With DFT-LDA, we obtain for ZrAl3-type Pd3In [I4/mmm] (+0.5% uniaxial strain along [001]) (remark: doubtful: the average over energy may be far from the value at the Fermi level itself, and can even change the other way) a near-Fermi-level density of states (DOS, window half-width ≈ 0.2 eV) of 0.519 states/eV per atom. With HSE06+D3(BJ), we obtain for CuSF [C2/m] a near-Fermi-level density of states (DOS, window half-width ≈ 0.2 eV) of 0.269 states/eV per atom.